Within HSEsol, Mo2GaC MAX phase ((0001) biaxial strain, ε = +2%) is found to have a calculated band gap of 0.00 eV. Measurements on unstrained Mo2GaC (MAX phase, P63/mmc) find a band gap of 0 eV (a metal, no gap).